Computed values

formula; space group; case; theory; result
Sn2GeSi; R3m; -1.5% biaxial strain in the (0001) plane; r2SCAN; volume 27.3 Å³ per atom
Hg2STe; P-4m2; +2% biaxial strain in the (001) plane; LDA; volume 29.3 Å³ per atom
PNO; Cc; -; r2SCAN+D3(BJ); calculated band gap 5.80 eV
AlZn; R-3m; -; vdW-DF-cx; density of states within about 0.2 eV of the Fermi level 0.329 states/eV per atom